Computed values

Sc4Pd2NiZn (R-3m, No. 166), cadmium replacing zinc, 1 in 4 | optB88-vdW (remark: doubtful: it includes the strain energy of another functional's geometry) | substitutional energy 0.41 eV
YNi2Al3 (P6/mmm, No. 191), silicon replacing aluminum (site 1 of 2), 1 in 18 | r2SCAN-L (remark: doubtful: it includes the strain energy of another functional's geometry) | substitutional energy 0.18 eV
Cd5ZnS4Te2 (P3m1, No. 156), phosphorus replacing tellurium (site 2 of 2), 1 in 8 | AM05 (remark: doubtful: it includes the strain energy of another functional's geometry) | substitutional energy 0.76 eV
Ag5In3 (Cmmm), Au substituting for Ag (site 1 of 3), 1 in 20 | r2SCAN+SOC (remark: doubtful: it includes the strain energy of another functional's geometry) | substitutional energy -0.24 eV
CaFe4Sb12 (Im-3, No. 204), germanium replacing antimony, 1 in 24 | PET-OMat-S (machine-learned potential) | substitutional energy 0.53 eV
Y4RuPt3 (P4/mmm, No. 123), lanthanum replacing yttrium (14-fold site), 1 in 16 | r2SCAN+SOC (remark: doubtful: it includes the strain energy of another functional's geometry) | substitutional energy 0.52 eV
CaTiGe2O7 (C2, No. 5), phosphorus replacing oxygen (site 2 of 4), 1 in 21 | HSE (remark: doubtful: it includes the strain energy of another functional's geometry) | substitutional energy 6.02 eV
γ'-MoC (P63/mmc), Ti substituting for Mo (site 1 of 2), 1 in 16 | SevenNet-l3i5 (machine-learned potential) | substitutional energy -0.57 eV
CrB-type ScSi, calcium replacing scandium, 1 in 14 | r2SCAN+rVV10 (remark: doubtful: it includes the strain energy of another functional's geometry) | substitutional energy 1.18 eV
PdAuAgCu (P4mm, No. 99), mercury replacing gold, 1 in 8 | GGA-PBEsol | substitutional energy 0.15 eV
AgAlSiSe4 (I-4, No. 82), mercury replacing silver, 1 in 5 | r2SCAN+rVV10 | substitutional energy 1.34 eV
Cr3Si-type V3Ge, arsenic replacing germanium, 1 in 8 | BEEF-vdW | substitutional energy -0.47 eV
A15 Ti3Au, niobium replacing gold, 1 in 8 | r²SCAN | substitutional energy 2.29 eV
MgMoN2 (P63/mmc), Sn substituting for Mg, 1 in 8 | LDA (remark: doubtful: it includes the strain energy of another functional's geometry) | substitutional energy 5.88 eV
Mg2SeTe (P4/mmm, No. 123), antimony replacing tellurium, 1 in 8 | PET-OMAD-S (machine-learned potential) | substitutional energy 1.89 eV
CaRh2GaGe (I4mm, No. 107), silicon replacing gallium, 1 in 5 | N12 | substitutional energy -0.84 eV